Calculated properties

We ran r2SCAN on Ca<sub>4</sub>YNi<sub>8</sub>Si<sub>2</sub> (I4<sub>1</sub>/a) and found that its G is 47 GPa and its E-modulus is 124 GPa. When Mg<sub>3</sub>MoN<sub>4</sub> (Pmn2<sub>1</sub>) is calculated with r2SCAN, the volume per atom is 12.8 Å³ per atom. We ran r2SCAN on a (010)-oriented surface of ordered Mg<sub>0.5</sub>Cd<sub>0.5</sub>As<sub>2</sub> (F222) and found that its surface formation energy is 0.64 J/m². We ran r2SCAN+D4 on a (001)-oriented surface of Ta<sub>2</sub>Sb<sub>3</sub>S<sub>4</sub> (P-1) and found that its surface formation energy is 0.14 J/m². We ran r2SCAN+rVV10 on a (10-14)-oriented surface of ordered In<sub>0.2</sub>Ga<sub>0.8</sub>Sb (R3m) and found that its surface formation energy is 0.79 J/m². We ran G0W0 from r2SCAN (with r2SCAN's spin-orbit coupling added) on CaY2O4 (Fd-3m) and found that its calculated spin-orbit-corrected G0W0 minimum direct gap is 6.56 eV and its calculated minimum direct gap minus fundamental gap from G0W0 with spin-orbit coupling is 0.09 eV. When Ca5YGe3 (Imm2) (compare: mixture) is calculated with PBEsol, the PBEsol band gap is 0.00 eV. We ran r2SCAN on KTi2O2N (P63/mmc) and found that its magnetization M is 0.00 Bohr magnetons per atom. When a (001)-oriented surface of LiCu<sub>3</sub> (Pmmn) is calculated with r2SCAN, the E<sub>ad</sub> (intact CO<sub>2</sub>, r2SCAN) is -0.92 eV. When a (100)-oriented surface of RhGeTe (P2<sub>1</sub>/c) is calculated with r2SCAN+rVV10, the VBM depth below vacuum is 5.19 eV. When Ca<sub>2</sub>Zr<sub>4</sub>Ru<sub>3</sub>O<sub>2</sub> (I4/mmm) is calculated with r2SCAN, the volume per atom is 16.6 Å³ per atom. When Sr3Ca9N8 (R-3) is calculated with r2SCAN+U, the magnetization M is 0.00 Bohr magnetons per atom. When Ga<sub>3</sub>Si<sub>4</sub>S<sub>3</sub> (P3m1) is calculated with r2SCAN+rVV10, the ρ<sub>calc</sub> is 3.27 g/cm3, the formation energy ΔE<sub>cp</sub> relative to the most competing phases is 29 meV/atom and the cohesion energy is 4.19 eV atom⁻¹. When the (110) surface of BeSiP2 (I-42d) is calculated with r2SCAN, the surface formation energy is 1.21 J/m². When YHfTaO<sub>6</sub> (P2<sub>1</sub>/c) is calculated with HSE06, the calculated bandgap energy is 5.97 eV. When Ba<sub>6</sub>Al<sub>2</sub>TeO<sub>12</sub> (Fmmm) is calculated with r2SCAN+rVV10, the ρ<sub>calc</sub> is 6.26 g/cm3, the formation energy ΔE<sub>cp</sub> relative to the most competing phases is 48 meV/atom and the cohesion energy is 5.60 eV atom⁻¹. When CrB<sub>2</sub> (chromium diboride) (I4<sub>1</sub>/amd) is calculated with r2SCAN, the weighted surface energy of the Wulff shape is 2.42 J/m², the dominant facet family's share of the equilibrium crystal shape (ECS) area is 45 %, the flatness of the equilibrium crystal shape is 1, the particle elongation (Gibbs–Wulff construction) is 1.22, the equilibrium morphology sphericity is 0.93 and the formation energy of a 5 nm nanoparticle is -0.194 eV atom⁻¹. We ran r2SCAN on LiTlSe2 (I-42d) and found that its ρ<sub>calc</sub> is 5.60 g/cm3, its formation energy ΔE<sub>cp</sub> relative to the most competing phases is -17 meV/atom and its cohesion energy is 2.92 eV atom⁻¹. When Li<sub>3</sub>SrCaPN<sub>4</sub> (P2<sub>1</sub>) (site: Sr) is calculated with r2SCAN+U, at the ground state's structure, the Ce(III) 5d level depth below E<sub>C</sub> (est.) is 0.65 eV. When KTh2(PO4)3 (P213) is calculated with r2SCAN, the ρ<sub>calc</sub> is 3.99 g/cm3 and the cohesion energy is 6.24 eV atom⁻¹. As measured, KTh2(PO4)3 (monoclinic, Cc) has a density of 5.451 g/cm³ (X-ray diffraction). When a (0001)-oriented surface of AlB2-type titanium diboride (P6/mmm) is calculated with PBEsol, the surface formation energy is 4.54 J/m². When BaLaPd<sub>4</sub>GeSi<sub>3</sub> (P4/mmm) is calculated with r2SCAN, the volume per atom is 19.9 Å³ per atom. We ran PBEsol on SrGe (strontium monogermanide) (P2<sub>1</sub>2<sub>1</sub>2<sub>1</sub>) and found that its calculated bandgap energy is 0.25 eV. When BaZnOS (barium zinc oxysulfide) (Cmcm) is calculated with r2SCAN, the ρ<sub>calc</sub> is 5.27 g/cm3 and the formation energy ΔE<sub>cp</sub> relative to the most competing phases is -15 meV/atom. When GaBAs2 (I-42d) is calculated with G0W0 with spin-orbit coupling, the calculated bandgap energy is 1.58 eV. We ran r2SCAN+rVV10 on K<sub>2</sub>Zn(N<sub>3</sub>)N (C2/m) and found that its E<sub>f</sub> is -0.13 eV atom⁻¹. We ran derived from a search for surface states (r2SCAN) on Sn(SO<sub>4</sub>)<sub>2</sub> (stannic sulfate) (P2<sub>1</sub>/c) (remark: may differ on a face or cut of like energy) and found that its bulk bandgap retention at the surface with a semilocal functional is 39 %. We ran r2SCAN+rVV10 on CdZn<sub>2</sub>Be<sub>2</sub>S<sub>5</sub> (P2<sub>1</sub>) and found that its ρ<sub>calc</sub> is 3.87 g/cm3, its formation energy ΔE<sub>cp</sub> relative to the most competing phases is 24 meV/atom and its cohesion energy is 3.79 eV atom⁻¹. When Sc<sub>4</sub>CO<sub>3</sub> (C2/m) is calculated with r2SCAN, the G is 128 GPa and the E-modulus is 311 GPa. We ran r2SCAN on HfTi2N3 (I4/mmm) and found that its K<sub>0</sub> is 278 GPa. When Ca<sub>2</sub>ErTaO<sub>6</sub> (P2<sub>1</sub>/c) is calculated with r2SCAN, the volume per atom is 12.9 Å³ per atom. When CuMo<sub>6</sub>Te<sub>8</sub> (P-1) is calculated with r2SCAN, the E<sub>f</sub> is -0.22 eV atom⁻¹.